First-principles data

Q: What does HSE give for the (11-20) surface plane of MgS (R3m) (outermost layer MgS, subsurface MgS, from the bulk band edges)?
A: The IP is 7.23 eV.

Q: What does HSE give for the (110) surface plane of CoZnSr3O6 (C2/c) (outermost layer Sr, subsurface O, from the bulk band edges)?
A: The IP is 5.00 eV.

Q: What does HSE give for the (10-1) surface plane of Al2Fe3Si3 (P-1) (outermost layer FeAl, subsurface Si, from the bulk band edges)?
A: The IP is 4.24 eV.

Q: What does HSE give for the (110) surface of Ta2MoO6 (C2/m) (ending in O over O and Ta, from the bulk band edges)?
A: The IP is 4.47 eV.

Q: What does r²SCAN give for the (0001) surface plane of La2O2Se (P-3m1) (outermost layer O, subsurface La, from the bulk band edges)?
A: The IP is 4.58 eV.

Task: estimate the r²SCAN result for the (001) surface plane of orthorhombic perovskite ScYO3 (outermost layer 2 O, subsurface O, from the bulk band edges).
Answer: IP 6.10 eV

Q: What does HSE give for the (11-1) surface plane of BeSrF4 (P21/c) (outermost layer F (out of 3 F), subsurface 2 F (out of 3 F) and Sr, from the bulk band edges)?
A: The IP is 10.50 eV.

Task: estimate the HSE result for the (010) surface plane of Hg2GeO4 (Fddd) (outermost layer 2 O, subsurface Hg, from the bulk band edges).
Answer: IP 7.99 eV

Task: estimate the r²SCAN result for the (211) surface of Cu5Sc5O13 (P1) (ending in O over O and 2 O, from the bulk band edges).
Answer: IP 5.61 eV

Task: estimate the HSE result for the (010) surface plane of In3AsSe2S (Pmn21) (outermost layer In, subsurface Se, from the bulk band edges).
Answer: IP 6.35 eV

Task: estimate the r²SCAN result for the (010) surface of Mg3CdO4 (Pmn21) (ending in MgCdO over O, from the bulk band edges).
Answer: IP 6.08 eV

Task: estimate the r²SCAN+rVV10 result for the (100) surface plane of C24H18CuN2O8 (P-1) (outermost layer H (out of C2H2), subsurface O, C, 2 H (out of CH2), a half-occupied layer of C, C (out of CH2), O, C2H (out of C2H2) and C2O, from the bulk band edges).
Answer: IP 5.63 eV

Q: What does r²SCAN+rVV10 give for the (010) surface of AgCuTiTe3 (C2/m) (ending in AgCuTiTe3 over AgCuTiTe3, from the bulk band edges)?
A: The IP is 5.10 eV.

Q: What does HSE give for the (10-10) surface plane of NiCsBr3 (P63/mmc) (outermost layer Cs, subsurface Br, from the bulk band edges)?
A: The IP is 6.19 eV.

Task: estimate the r²SCAN result for the (210) surface of Na3OCl (Pm-3m) (ending in Na2O over NaCl, from the bulk band edges).
Answer: IP 4.11 eV

Task: estimate the r²SCAN result for the (101) surface plane of InPd2Hf2Sb (I-42d) (outermost layer a half-occupied layer of Pd, subsurface HfSb, from the bulk band edges).
Answer: IP 4.16 eV